First-principles data

r²SCAN + spin-orbit coupling run on ScCuSi (Pnma), holes in the valence band (remark: The undoped crystal's own electrons and holes change the coefficient by 10 μV/K or more up to 10²¹ per cm³ at 300 K, up to 10²¹ at 600 K and up to 10²¹ at 900 K, and the second set's often at heavier doping and lower temperature too. Those values hang on the overlap, and on giving electrons and holes the same relaxation time. r2SCAN can close a real gap. HSE06 gives these bands no gap) finished: Seebeck coefficient at 600 K (doping 1e+18 per cm³) = 7 μV/K, Seebeck coefficient at 600 K (doping 1e+19 per cm³) = 7 μV/K, Seebeck coefficient at 600 K (doping 1e+20 per cm³) = 9 μV/K, Seebeck coefficient at 600 K (doping 1e+21 per cm³) = 17 μV/K
r²SCAN + spin-orbit coupling run on Ba3Sr3Sb2N2 (P63/mmc), conduction electrons (remark: The undoped crystal's own electrons and holes change the coefficient by 10 μV/K or more up to 10¹⁸ per cm³ at 900 K, and the second set's often at heavier doping and lower temperature too. Those values hang on the gap, and on giving electrons and holes the same relaxation time. r2SCAN usually makes a gap too narrow. HSE06 gives these bands a gap of 1.25 eV) finished: Seebeck coefficient at 600 K (doping 1e+18 per cm³) = -582 μV/K, Seebeck coefficient at 600 K (doping 1e+19 per cm³) = -386 μV/K, Seebeck coefficient at 600 K (doping 1e+20 per cm³) = -206 μV/K, Seebeck coefficient at 600 K (doping 1e+21 per cm³) = -72 μV/K